DFT results

With HSE06, we obtain for a Si–Ta defect pair (Si_Hf–Ta_Hf) in polar orthorhombic hafnium oxide (#29) (in its lowest form at each charge) (remark: not checked against measurements) a change in formation energy at a hydrostatic volume change of -1.5% (charge -1, Fermi level at the valence band top) of 48 meV, a change in formation energy at a hydrostatic volume change of +1.5% (charge -1, Fermi level at the valence band top) of -55 meV, a change in formation energy at -2% biaxial strain in the (001) plane (charge -1, Fermi level at the valence band top) of 221 meV, a change in formation energy at +2% biaxial strain in the (001) plane (charge -1, Fermi level at the valence band top) of -356 meV, a change in formation energy at -1% strain under uniaxial stress along [100] (charge -1, Fermi level at the valence band top) of 43 meV and a change in formation energy at +1% strain under uniaxial stress along [100] (charge -1, Fermi level at the valence band top) of -62 meV.

Calculations on a C–Zn defect pair (C_O–Zn_Al) in alpha-alumina (in its lowest form at each charge) with HSE06 (remark: the supercell may bias an open shell's anisotropy; not checked against measurements) yield a change in formation energy at a hydrostatic volume change of -1.5% (charge +2, Fermi level at the valence band top) of 266 meV, a change in formation energy at a hydrostatic volume change of +1.5% (charge +2, Fermi level at the valence band top) of -269 meV, a change in formation energy at -2% biaxial strain in the (001) plane (charge +2, Fermi level at the valence band top) of 738 meV, a change in formation energy at +2% biaxial strain in the (001) plane (charge +2, Fermi level at the valence band top) of -370 meV, a change in formation energy at -1% strain under uniaxial stress along [100] in the most favourable orientation (charge +2, Fermi level at the valence band top) of 46 meV and a change in formation energy at +1% strain under uniaxial stress along [100] in the most favourable orientation (charge +2, Fermi level at the valence band top) of -148 meV.

Calculations on a Mg–O defect pair (Mg_Ga–O_P) in GaP (gallium phosphide) (in its lowest form at each charge) with HSE06 (remark: not checked against measurements) yield a change in formation energy at a hydrostatic volume change of -1.5% (charge -2, Fermi level at the valence band top) of -78 meV, a change in formation energy at a hydrostatic volume change of +1.5% (charge -2, Fermi level at the valence band top) of 66 meV, a change in formation energy at -2% biaxial strain in the (001) plane in the most favourable orientation (charge -2, Fermi level at the valence band top) of -489 meV, a change in formation energy at +2% biaxial strain in the (001) plane in the most favourable orientation (charge -2, Fermi level at the valence band top) of -280 meV, a change in formation energy at -1% strain under uniaxial stress along [110] in the most favourable orientation (charge -2, Fermi level at the valence band top) of -213 meV and a change in formation energy at +1% strain under uniaxial stress along [110] in the most favourable orientation (charge -2, Fermi level at the valence band top) of -116 meV.

With HSE06, we obtain for a Ti–N defect pair (Ti_Si–Nᵢ) in 4H-silicon carbide (#186) (in its lowest form at each charge) (remark: not checked against measurements) a change in formation energy at a hydrostatic volume change of -1.5% (charge 0) of 324 meV, a change in formation energy at a hydrostatic volume change of +1.5% (charge 0) of -315 meV, a change in formation energy at +2% biaxial strain in the (001) plane (charge 0) of -1040 meV, a change in formation energy at -1% strain under uniaxial stress along [100] in the most favourable orientation (charge 0) of 92 meV and a change in formation energy at +1% strain under uniaxial stress along [100] in the most favourable orientation (charge 0) of -269 meV.

With HSE06, we obtain for a C–Ga defect pair (C_N–Ga_Al) in AlN (aluminum nitride) (in its lowest form at each charge) (remark: not checked against measurements) a change in formation energy at a hydrostatic volume change of -1.5% (charge +1, Fermi level at the valence band top) of 127 meV, a change in formation energy at a hydrostatic volume change of +1.5% (charge +1, Fermi level at the valence band top) of -125 meV, a change in formation energy at +2% biaxial strain in the (001) plane (charge +1, Fermi level at the valence band top) of -119 meV, a change in formation energy at -1% strain under uniaxial stress along [100] in the most favourable orientation (charge +1, Fermi level at the valence band top) of -28 meV and a change in formation energy at +1% strain under uniaxial stress along [100] in the most favourable orientation (charge +1, Fermi level at the valence band top) of -54 meV.

Calculations on C on O's site next to Ca on Ga's site in beta-Ga2O3 (C2/m) (in its lowest form at each charge) with HSE06 (remark: the supercell may bias an open shell's anisotropy; not checked against measurements) yield a change in formation energy at a hydrostatic volume change of -1.5% (charge 0) of 238 meV, a change in formation energy at a hydrostatic volume change of +1.5% (charge 0) of -242 meV, a change in formation energy at -2% biaxial strain in the (001) plane (charge 0) of 414 meV, a change in formation energy at +2% biaxial strain in the (001) plane (charge 0) of -421 meV, a change in formation energy at -1% strain under uniaxial stress along [100] (charge 0) of 15 meV and a change in formation energy at +1% strain under uniaxial stress along [100] (charge 0) of -11 meV.

With HSE06, we obtain for Sc on Ga's site next to a vacancy of Ga in wurtzite GaN (P63mc) (in its lowest form at each charge) (remark: not checked against measurements) a change in formation energy at a hydrostatic volume change of -1.5% (charge -1, Fermi level at the valence band top) of 149 meV, a change in formation energy at a hydrostatic volume change of +1.5% (charge -1, Fermi level at the valence band top) of -165 meV, a change in formation energy at -2% biaxial strain in the (001) plane (charge -1, Fermi level at the valence band top) of 283 meV, a change in formation energy at +2% biaxial strain in the (001) plane (charge -1, Fermi level at the valence band top) of -608 meV, a change in formation energy at -1% strain under uniaxial stress along [100] in the most favourable orientation (charge -1, Fermi level at the valence band top) of 18 meV and a change in formation energy at +1% strain under uniaxial stress along [100] in the most favourable orientation (charge -1, Fermi level at the valence band top) of -112 meV.